Calculated properties

compound  case  functional  remark  result
reaction Rh(EtCp)(chd)* → Rh(cyclo[C(CHCH3)CHCHCHCH])(chd)* + H* on Rh(111)  chd: 1,3-cyclohexadiene  optB88-vdW//rev-vdW-DF2  this method puts whole depositions too far uphill  reaction energy (each species adsorbed separately) -2.07 eV
bare Ru(0001) surface  reaction SiH3* → SiH2* + H* (further dissociation; following SiH4 → SiH3* + H*; the grafted Si is bonded to three Ru of the surface), 1.01 nm² cell  RPBE//r²SCAN+rVV10  not checked against measurements; other bonds change too; the initial surface has a lower form  reaction energy -0.22 eV
α-cristobalite SiO2(101) with 4.9 single silanols per nm²  reaction O-H* + SiMe3(NC4H8) → O-SiMe3* + pyrrolidine (first ligand exchange), 1.63 nm² cell  HSE06-D3(BJ)//r²SCAN+rVV10  not checked against measurements; the by-product is still bonded  reaction energy (from the separated reactants to the adsorbed products, before desorption) -0.61 eV
bare Mo(110) surface  reaction SiCl4 → SiCl3* + Cl* (dissociative adsorption), 1.12 nm² cell  r²SCAN+rVV10  not checked against measurements; other bonds change too  reaction energy (from the separated reactants to the product) -6.05 eV
TiNF(a) → TiF(a) + N(a) step on the TiN(100) slab with a terminating layer of N and Ti atoms  -  optB88-vdW//rev-vdW-DF2  this method puts whole depositions too far uphill  reaction energy (each species adsorbed separately) 2.97 eV
the reaction NH2NH* → NH2* + NH* on Cu(111)  -  rev-vdW-DF2  not checked against measurements  reaction energy (each species adsorbed separately) -0.60 eV
the reaction SiCl2F* → SiClF* + Cl* on Si-terminated tetragonal MoSi2(112)  -  rev-vdW-DF2  not checked against measurements  reaction energy (each species adsorbed separately) -0.24 eV
reaction Co(CH3C(O)CHC(CH2)O)(acac)2* → Co(acac)2* + CH3C(O)CHC(CH2)O* on Al/Co-terminated CoAl(110)  acac: acetylacetonate  optB88-vdW//rev-vdW-DF2  this method puts whole depositions too far uphill; close to its periodic image, so may depend on the cell's size  reaction energy (each species adsorbed separately) -0.51 eV
otherwise H-covered Ge(001)-2×1, strained by −3.0% in its plane  reaction Cl* + H* → HCl(g) (recombinative desorption) at neighbouring atoms of two dimers in one row (Ge-Cl and Ge-H), 2.41 nm² cell  r²SCAN+rVV10  not checked against measurements  reaction energy (to the separated products) 2.35 eV; reaction energy (to the adsorbed products, before desorption) 2.02 eV; desorption energy of the gaseous product 0.33 eV
the reaction COH* → OH* + C* on Ir(211)  -  rev-vdW-DF2  not checked against measurements  reaction energy (each species adsorbed separately) -0.09 eV
otherwise H-covered Si(001)-2×1 with unrebonded SB steps  reaction Cl* + H* → HCl(g) (recombinative desorption) at two neighbouring atoms of a step's edge (Ge-Cl and Ge-H), 4.73 nm² cell  RPBE//r²SCAN+rVV10  not checked against measurements; a state with two lone dangling bonds may have a lower, spin-polarized form  reaction energy (to the adsorbed products, before desorption) 1.85 eV
the reaction CH3I* → CH3* + I* on Si-terminated CoSi2(111)  -  optB88-vdW//rev-vdW-DF2  not checked against measurements  reaction energy (each species adsorbed separately) -1.51 eV